DFT results

* bare Mo(110), reaction [CH3O3S]* + MoO2Cl2 → Cl* + [CH3O3S]MoO2Cl* at a full inhibitor layer of methanesulfonic acid (bound by MeSO3H → CH3SO3* + ½ H2; 5.9 per nm²), 1.54 nm² cell, gas at 10 Pa: transition-state theory on rev-vdW-DF2//r2SCAN+rVV10 (remark: not checked against measurements; a product has no bond to the surface, and might desorb; the product can fall back, so it assumes a further step that takes 1 s; the top may be a constrained point on the way into the layer; with estimated vibrations) log10 of the net rate per site in s⁻¹, ignoring competing reactions (250 °C) -13.6, log10 of the net rate per site in s⁻¹, ignoring competing reactions (400 °C) -12.2, log10 of the net rate per site in s⁻¹, ignoring competing reactions (550 °C) -12.5
* bare TiN(100), reaction Ru(EtCp)2 → C14H17Ru* + H* (by C-H scission, on the surface's metal atoms; Ru(EtCp)2 = bis(ethylcyclopentadienyl)ruthenium) at a full inhibitor layer of acetic acid (bound by AcOH → C2H3O2* + ½ H2; 5.6 per nm²), less one molecule per cell,, 1.78 nm² cell, gas at 10 Pa: transition-state theory on rev-vdW-DF2//r2SCAN+rVV10 (remark: not checked against measurements; assumes that the H is carried off; its electronic state is in doubt; no saddle was found; other bonds change too; the products lie above the transition state; with estimated vibrations) log10 of the net rate per site in s⁻¹, ignoring competing reactions (150 °C) -8.6, log10 of the net rate per site in s⁻¹, ignoring competing reactions (250 °C) -7.2, log10 of the net rate per site in s⁻¹, ignoring competing reactions (350 °C) -6.1
* a-Al₂O₃ (7.2 OH/nm²), reaction [C6H5S]* + Mo(CO)6 → [C6H5S]Mo(CO)5* + CO at a full inhibitor layer of benzenethiol (bound by PhSH + OH* → C6H5S* + H2O; 2.7 per nm²), less one molecule per cell,, at a gas pressure of 10 Pa, in a 1.11 nm² simulation cell: transition-state theory on optB88-vdW//r2SCAN+rVV10 (remark: not checked against measurements; one patch of a glass that a learned potential made; the slab has a lower form; with estimated vibrations) log10 of the net rate per site in s⁻¹, ignoring competing reactions (150 °C) -3.2, log10 of the net rate per site in s⁻¹, ignoring competing reactions (250 °C) -2.7, log10 of the net rate per site in s⁻¹, ignoring competing reactions (350 °C) -2.4
* Cu2O(100) with 5.6 bridging OH per nm² (a model of copper's native oxide), reaction [C2H3O2]* + Ru(tmm)(CO)3 → [C2H3O2]Ru(tmm)(CO)2* + CO (Ru(tmm)(CO)3 = tricarbonyl(trimethylenemethane)ruthenium) at a full inhibitor layer of acetic acid (bound by AcOH + OH* → C2H3O2* + H2O; 5.6 per nm²), 1.43 nm² cell, gas at 10 Pa: transition-state theory on optB88-vdW//r2SCAN+rVV10 (remark: not checked against measurements; an unconfirmed saddle; the separated products may be too high; with estimated vibrations) log10 of the net rate per site in s⁻¹, ignoring competing reactions (150 °C) -17.0, log10 of the net rate per site in s⁻¹, ignoring competing reactions (250 °C) -14.0, log10 of the net rate per site in s⁻¹, ignoring competing reactions (350 °C) -11.9
* a-SiO₂ (4.1 OH/nm²), reaction [C4H10O3P]* + Ru(chd)(CO)3 → [C4H10O3P]Ru(chd)(CO)2* + CO (Ru(chd)(CO)3 = tricarbonyl(1,3-cyclohexadiene)ruthenium) at a full inhibitor layer of butylphosphonic acid (bound by BuPO3H2 + OH* → PC4H10O3* + H2O; 3.4 per nm²), less one molecule per cell,, at a gas pressure of 10 Pa, in a 1.45 nm² simulation cell: transition-state theory on HSE06-D3(BJ)//r2SCAN+rVV10 (remark: not checked against measurements; no saddle was found; one patch of a glass that a learned potential made; the products lie above the transition state; the slab has a lower form; with estimated vibrations) log10 of the net rate per site in s⁻¹, ignoring competing reactions (150 °C) -8.2, log10 of the net rate per site in s⁻¹, ignoring competing reactions (250 °C) -6.6, log10 of the net rate per site in s⁻¹, ignoring competing reactions (350 °C) -5.5
* bare W(110), reaction Hf(OtBu)4 → Hf(OtBu)3* + OtBu* (Hf(OtBu)4 = tetrakis(tert-butoxo)hafnium) at a full inhibitor layer of butylphosphonic acid (bound by BuPO3H2 → PC4H10O3* + ½ H2; 5.4 per nm²), less one molecule per cell,, 1.48 nm² cell, gas at 10 Pa: transition-state theory on rev-vdW-DF2//r2SCAN+rVV10 (remark: not checked against measurements; a surface atom is drawn up, over an unknown barrier; from a constrained structure, not a true saddle; the final products' energy is unknown; the inhibitors move aside, over an unknown barrier; the reference layer relaxed to a lower form; with estimated vibrations) log10 of the net rate per site in s⁻¹, ignoring competing reactions (150 °C) -126.9, log10 of the net rate per site in s⁻¹, ignoring competing reactions (250 °C) -104.0, log10 of the net rate per site in s⁻¹, ignoring competing reactions (350 °C) -88.5
* a-HfO₂ (6.7 OH/nm²), reaction [C4H7O2]* + HfCp(NMe2)3 → NMe2* + [C4H7O2]Hf(C5H5)(NMe2)2* (HfCp(NMe2)3 = (cyclopentadienyl)tris(dimethylamido)hafnium) at a full inhibitor layer of butanoic acid (bound by nPrCOOH + OH* → C4H7O2* + H2O; 5.0 per nm²), less one molecule per cell,, at a gas pressure of 10 Pa, in a 1.19 nm² simulation cell: transition-state theory on HSE06-D3(BJ)//r2SCAN+rVV10 (remark: not checked against measurements; from a constrained structure, not a true saddle; one patch of a glass that a learned potential made; the final products' energy is unknown; with estimated vibrations) log10 of the net rate per site in s⁻¹, ignoring competing reactions (150 °C) -45.0, log10 of the net rate per site in s⁻¹, ignoring competing reactions (250 °C) -37.3, log10 of the net rate per site in s⁻¹, ignoring competing reactions (350 °C) -32.1
* amorphous Si₃N₄ with 4.3 NH₂ and 4.3 NH per 100 Å² of surface, reaction N-H* + AlH3(NMe3) → N-AlH2(NMe3)* + H2 (AlH3(NMe3) = trihydrido(trimethylamine)aluminium), at a gas pressure of 10 Pa, in a 1.16 nm² simulation cell: transition-state theory on rev-vdW-DF2//r2SCAN+rVV10 (remark: this method missed its lab check on sticking probabilities; its edge-sharing tetrahedra may be unusually reactive; one patch of a glass that a learned potential made; the slab has a lower form; with estimated vibrations) log10 of the net rate per site in s⁻¹, ignoring competing reactions (150 °C) -3.1, log10 of the net rate per site in s⁻¹, ignoring competing reactions (250 °C) -2.4, log10 of the net rate per site in s⁻¹, ignoring competing reactions (350 °C) -1.9, log10 of the net rate per site in s⁻¹, ignoring competing reactions (450 °C) -1.6
* Ru(0001), with a quarter layer of O in hcp hollows (2×2), reaction Hf(NMe2)4 → Hf(NMe2)3* + NMe2* (Hf(NMe2)4 = tetrakis(dimethylamido)hafnium), 1.01 nm² cell, gas at 10 Pa: transition-state theory on rev-vdW-DF2//r2SCAN+rVV10 (remark: this method missed its lab check on sticking probabilities; crowded by its periodic images; the product can fall back, so it assumes a further step that takes 1 s; the saddle may be that of another motion) log10 of the net rate per site in s⁻¹, ignoring competing reactions (150 °C) -0.9, log10 of the net rate per site in s⁻¹, ignoring competing reactions (250 °C) -0.5, log10 of the net rate per site in s⁻¹, ignoring competing reactions (350 °C) -0.4, log10 of the net rate per site in s⁻¹, ignoring competing reactions (450 °C) -2.4
* amorphous TiO2 with 4.1 OH per nm², reaction RuCp2 → Ru(C5H5)* + C5H5* (RuCp2 = bis(cyclopentadienyl)ruthenium), 1.46 nm² cell, gas at 10 Pa: transition-state theory on optB88-vdW//r2SCAN+rVV10 (remark: r2SCAN+rVV10 missed its lab check on sticking probabilities; a higher saddle may lie on the way; one patch of a glass that a learned potential made; the product can fall back, so it assumes a further step that takes 1 s; the product is barely a minimum; the saddle covers only part of the step; with estimated vibrations) log10 of the net rate per site in s⁻¹, ignoring competing reactions (150 °C) -28.2, log10 of the net rate per site in s⁻¹, ignoring competing reactions (250 °C) -24.9, log10 of the net rate per site in s⁻¹, ignoring competing reactions (350 °C) -23.1, log10 of the net rate per site in s⁻¹, ignoring competing reactions (450 °C) -21.8
* clean (111) surface of copper, reaction [C6H6N]* + Hf(MeCp)2Me(OMe) → Me* + [C6H6N]Hf(MeCp)2(OMe) (Hf(MeCp)2Me(OMe) = methoxo(methyl)bis(methylcyclopentadienyl)hafnium) at a full inhibitor layer of aniline (bound by aniline → C6H6N* + ½ H2; 5.4 per nm²), at a gas pressure of 10 Pa, in a 1.48 nm² simulation cell: transition-state theory on optB88-vdW//r2SCAN+rVV10 (remark: not checked against measurements; a surface atom is drawn up, over an unknown barrier; an inhibitor lifts off the surface, over an unknown barrier; from a constrained structure, not a true saddle; its electronic state is in doubt; the final products' energy is unknown; with estimated vibrations) log10 of the net rate per site in s⁻¹, ignoring competing reactions (150 °C) -22.0, log10 of the net rate per site in s⁻¹, ignoring competing reactions (250 °C) -18.4, log10 of the net rate per site in s⁻¹, ignoring competing reactions (350 °C) -16.0
* a-Ta₂O₅ (4.7 OH/nm²), reaction O-H* + MoO2Cl2 → O-MoO2Cl* + HCl at a full inhibitor layer of trimethoxy(propyl)silane (bound by Si(nPr)(OMe)3 + H* → SiC5H13O2* + CH4O; 1.6 per nm²), at a gas pressure of 10 Pa, in a 1.27 nm² simulation cell: transition-state theory on optB88-vdW//r2SCAN+rVV10 (remark: not checked against measurements; one patch of a glass that a learned potential made; the slab has a lower form; with estimated vibrations) log10 of the net rate per site in s⁻¹, ignoring competing reactions (250 °C) 2.3, log10 of the net rate per site in s⁻¹, ignoring competing reactions (400 °C) 1.6, log10 of the net rate per site in s⁻¹, ignoring competing reactions (550 °C) 1.2